DFT results

Q: What does rev-vdW-DF2 give for Al(Me-amd)(C2H5)2 adsorbed on NiAl(100) with Al termination (Me-amd: N,N'-dimethylacetamidinate) (remark: this method missed its lab check; a bond is so stretched that an adsorbate may be little more than its pieces)?
A: The adsorption energy (negative if bound) is -3.22 eV and the formation energy (against Al(s), CH4(g), NH3(g) and H2(g)) is 2.91 eV.

Q: What does r²SCAN+rVV10 give for WF6 adsorption on GaAs(110) bearing Ga–OH and As–H terminations, one per top atom (adsorbed as the whole molecule, 0.74 per square nanometre) (remark: not checked against measurements; the surface is metastable, as it has a lower form; at best metastable, as a reacted form is lower in r2SCAN+rVV10)?
A: The adsorption energy (negative if bound) is -1.19 eV.